Calculated properties

Calculations on a vanadium dopant on an Ir site in B2 IrAl (substituted fraction x = 1/16) with optB88-vdW (remark: doubtful: it includes the strain energy of another functional's geometry) yield an energy of substitution of 1.35 eV.
Calculations on the Ir$_{2}$Ni (101) surface (I4/mmm, tetragonal) (10.4-Å-thick slab) with PBEsol yield a workfunction of 5.03 eV.